| crystal | case | theory | remark | ε_vert(-1→-2) − E_VBM(a-Hf0.5Zr0.5O2) [eV] | ionic relaxation energy in charge state -2 after a vertical transition from charge state -1 [eV] | ε_vert(-2→-1) − E_VBM(a-Hf0.5Zr0.5O2) [eV] | ionic relaxation energy in charge state -1 after a vertical transition from charge state -2 [eV] | configuration-coordinate difference ΔQ between the -1 and -2 charge states [amu^½ Å] |
|---|---|---|---|---|---|---|---|---|
| O_i near the a-Hf0.5Zr0.5O2/a-SiO2 interface | 5.8 Å from interface 2 in a-Hf0.5Zr0.5O2, bonded to 2 O for q = +2 and to 1 Hf + 2 Zr for q = -2 | DFT-HSE06 | one site in one model; a metastable level; the defect moves or rebonds away from this site; not converged with the cell's size; its depth differs with its charge; this method missed its lab check; includes rebonding | 3.09 | 1.86 | 0.00 | 1.23 | 6.9 |